Computed values

r2SCAN predicts that the Sr-Ca-Cu compound SrCaCu₁₀ (space group Pmmm) has an avg. Bader vol. (Sr) of 17.4 Å^3, an avg. Bader vol. (Ca) of 13.2 Å^3 and an avg. Bader vol. (Cu) of 15.2 Å^3.
r2SCAN gives the La-In-Ga compound LaIn₂Ga (space group P4/mmm) a La 5d PDOS per atom integrated over occupied states of 2.5, a band center ε_5d − E_F of occupied La states of -2.11 eV, a La 4f PDOS per atom integrated over occupied states of 0.1, a band center ε_4f − E_F of occupied La states of -1.23 eV, an In 5s PDOS per atom integrated over occupied states of 1.1 and a band center ε_5s − E_F of occupied In states of -5.12 eV.
r2SCAN predicts that the magnesium platinum germanide Mg₂Pt₃Ge (space group P6₃/mmc) has a nearest-neighbour bond length d(Pt–Ge) of 2.53 Å and a nearest-neighbour bond length d(Mg–Pt) of 2.88 Å.
r2SCAN predicts that the V-Pd-Sn compound VPd₉Sn₂ (space group P4/mmm) has an avg. Bader charge (V) of 1.29 e, an avg. Bader charge (Pd) of -0.34 e and an avg. Bader charge (Sn) of 0.87 e.
r2SCAN gives Rh2InSi (space group Pmmn) a resistivity–mean free path product along the worst axis of 27.4 ×10⁻¹⁶ Ω m².
r²SCAN shifted to the HSE06 gap gives Ca4O(PO4)2 (space group P21) a direct absorption edge (α = 1 μm⁻¹) of 6.57 eV, a calculated offset of the absorption onset above the band gap of 0.38 eV, a direct absorption edge (α = 10 μm⁻¹) of 7.73 eV, a direct absorption coefficient at 589 nm of 0.00 per μm and a theoretical maximum power conversion efficiency of a 0.5 μm thick solar cell from direct absorption of 0.0 %.
r2SCAN gives the thallium strontium cadmium chloride Tl₂SrCdCl₆ (space group R3̄) a r2SCAN gap without SOC of 4.59 eV.
r²SCAN+rVV10 predicts that PoO(OH)₂ (space group P2₁2₁2₁) has a distance to the convex hull of 16 meV/atom, a cohesion energy of 3.71 eV atom⁻¹, a mass density of 6.79 g/cm^3 and a formation energy per atom including spin-orbit coupling of -0.990 eV atom⁻¹.
r²SCAN+rVV10 predicts that MgSe (space group I4/m) has a nearest-neighbour bond length d(Mg–Se) of 2.53 Å.
r2SCAN predicts that the In-Ga compound In₇Ga₅ (space group Pmm2) has a resistivity–mean free path product along the worst axis of 10.4 ×10⁻¹⁶ Ω m².
r2SCAN gives potassium chlorosulfate (space group Pnma) an avg. Bader vol. (K) of 20.5 Å^3, an avg. Bader vol. (S) of 4.8 Å^3, an avg. Bader vol. (Cl) of 28.2 Å^3 and an avg. Bader vol. (O) of 18.2 Å^3.
r2SCAN predicts that FePdPt (space group C2/c) has an avg. Bader charge (Fe) of 0.83 e, an avg. Bader charge (Pd) of -0.24 e and an avg. Bader charge (Pt) of -0.59 e.